DFT results

MS2 predicts that TiGeSi2O8 in Imm2, #44 (keeping the SnGeSi2O8 lattice) has a computed band gap of 2.11 eV.
HSEsol predicts that ottemannite ditin trisulfide ((010) biaxial strain, ε∥ = +3%, ε⊥ = 0) has a computed band gap of 1.30 eV. Measurements on unstrained Sn2S3 (Pnma) find a band gap of 1.1 eV (single crystal, 300 K, indirect, XPS and IPES).
GGA-PBE gives La2YAl3O9 in P4/mmm, #123 (-0.75% (001) biaxial strain) a computed band gap of 3.10 eV.
PBE0@PBE gives chalcopyrite magnesium silicon diphosphide in I-42d, #122 a computed band gap of 2.55 eV. In experiments on MgSiP2 (I-42d), the band gap is 2.03 eV (chalcopyrite, 298 K, pseudodirect, E perpendicular to c, photoconductivity).